First-principles data

rev-vdW-DF2 run on Si2H6 surface species on ScSi(010) with Sc and Si in the topmost layer (axis lengths c < a < b) finished: shortest bond from adsorbate H to surface Sc = 2.00 Å, shortest bond from adsorbate Si to surface Sc = 2.75 Å, longest Si-H bond length within the adsorbate = 1.72 Å, Si-Si bond length within the adsorbate = 2.36 Å